According to PBE0-D3(BJ)/SMD//B3LYP-D4, the aqueous cleavage of the Si-O bond of Si(OSiH3)2(CH3)-OSiH3 (a cluster model of a low-k organosilicate) by HF with acetic acid (3 further explicit waters, etchant at 1 mol/L, its parts already together, associative path) (remark: this method missed its lab check; the change with temperature is unreliable) has a per-bond log10 TST rate (rate in s⁻¹) for 1 M preassociated etchant at T = 80 °C of -0.2.